Formula; System; Functional; Remark; Result
reaction MoO2(acac)2* → MoO2(acac)* + acac* on Mo(110) precovered with 5.7 CH3 per nm²; 1.75 nm² cell, acac: acetylacetonate; harmonic transition-state theory on optB88-vdW//rev-vdW-DF2; "the same calculation in rev-vdW-DF2 missed its lab check on clean surfaces' barriers; only an estimate, as no saddle converged; may be too fast, as any rise to the separated fragments isn't counted"; "200 °C forward rate constant, log10(k/s⁻¹) -4.8; 300 °C forward rate constant, log10(k/s⁻¹) -1.5; 400 °C forward rate constant, log10(k/s⁻¹) 0.7; common logarithm of the reaction probability per surface collision from the gas phase at 300 °C, layer blocking not included 0.0"
the reaction HCOOH* → CHOH* + O* on Rh(111) precovered with 3.0 PF3 per nm²; 1.01 nm² cell; harmonic transition-state theory on RPBE//rev-vdW-DF2; the barrier may be too high, as the path starts above the reactants' lowest state; "200 °C forward rate constant, log10(k/s⁻¹) -1.4; 300 °C forward rate constant, log10(k/s⁻¹) 1.0; 400 °C forward rate constant, log10(k/s⁻¹) 2.7"
reaction Ir(MeCp)(chd)* → Ir(cyclo[CH2CHCHCHCHCH])(MeCp)* + H* on Ir(211) precovered with 1.6 (MeCp) per nm²; 1.82 nm² cell, chd: 1,3-cyclohexadiene; harmonic transition-state theory on rev-vdW-DF2; "this method missed its lab check on clean surfaces' barriers; an adsorbate's ring lies on the surface, and has nearly left its metal; may be too fast, as any rise to the separated fragments isn't counted"; "200 °C forward rate constant, log10(k/s⁻¹) 4.2; 300 °C forward rate constant, log10(k/s⁻¹) 5.7; 400 °C forward rate constant, log10(k/s⁻¹) 6.8"
reaction Ru(Cp)* + H* → Ru* + CpH* on Ru(10-15); -; harmonic transition-state theory on RPBE//rev-vdW-DF2; "an adsorbate's ring lies on the surface, and has nearly left its metal; the saddle is only one stage's, and another may be higher; the barrier may be far too high, as the path may not begin at the reactant's lowest pose; DFT didn't follow the whole path"; "log10 k_fwd (s⁻¹ per site, unit coverages) at 200 °C -3.8; log10 k_fwd (s⁻¹ per site, unit coverages) at 300 °C -0.9; log10 k_fwd (s⁻¹ per site, unit coverages) at 400 °C 1.2"